Simulation summary

CaNdNiTaO6 (space group Pc) by PBE0 (remark: 4f levels left out) => computed direct band gap 5.99 eV